First-principles data

Pt2Al3 (P-3m1), Sc substituting for Pt, 1 in 18 by AM05 -> density of states within about 0.4 eV of the Fermi energy 0.240 states/eV per atom